Computed values

[r²SCAN] NbMoO2(PO4)2 [P4]: share of the equilibrium shape on its main form of face = 69 %, elongation of the equilibrium shape = 1, formation energy of a 5 nm particle = -2.374 eV per atom